We ran PBEsol on HSE06 geometries on the model's 8 As atoms bonded to three Ga and one Al in the GaAs in a stack of pseudomorphic Al0.25Ga0.75As/GaAs(001) (remark: atoms' shifts narrowly missed their lab check; one small model of the interface; the alloy is an ordered stand-in) and found that its avg. initial-state As 3d CLS vs. mean BE in the GaAs interior is -0.10 eV, its lowest initial-state shift ΔEB of the As 3d level relative to its mean in the interior of the GaAs is -0.10 eV and its maximum initial-state As 3d binding energy shift relative to the average line inside the GaAs is -0.10 eV. We ran PBEsol on HSE06 geometries on the model's 16 As atoms bonded to two In, one Al and one Ga in the In0.5Ga0.5As in a stack of pseudomorphic In0.5Al0.5As/In0.5Ga0.5As(001) (remark: atoms' shifts narrowly missed their lab check; one small model of the interface; the alloy is an ordered stand-in) and found that its avg. initial-state As 3d CLS vs. mean BE in the In0.5Ga0.5As interior is -0.09 eV, its lowest initial-state shift ΔEB of the As 3d level relative to its mean in the interior of the In0.5Ga0.5As is -0.09 eV and its maximum initial-state As 3d binding energy shift relative to the average line inside the In0.5Ga0.5As is -0.08 eV. We ran PBEsol on HSE06 geometries on the model's 8 As atoms bonded to three Ga and one Hf in the GaAs in a stack of HfO2 on GaAs(110) (remark: atoms' shifts narrowly missed their lab check; one small model of the interface) and found that its avg. initial-state As 3d CLS vs. mean BE in the GaAs interior is -0.33 eV, its lowest initial-state shift ΔEB of the As 3d level relative to its mean in the interior of the GaAs is -0.58 eV and its maximum initial-state As 3d binding energy shift relative to the average line inside the GaAs is -0.10 eV. When the model's 2 As atoms bonded to two Ga, one H and one In in the In0.5Ga0.5As in a stack of Al2O3/In0.5Ga0.5As(110) is calculated with PBEsol on HSE06 geometries (remark: atoms' shifts narrowly missed their lab check; one small model of the interface; the alloy is an ordered stand-in), the avg. initial-state As 3d CLS vs. mean BE in the In0.5Ga0.5As interior is 0.18 eV, the lowest initial-state shift ΔEB of the As 3d level relative to its mean in the interior of the In0.5Ga0.5As is 0.16 eV and the maximum initial-state As 3d binding energy shift relative to the average line inside the In0.5Ga0.5As is 0.19 eV.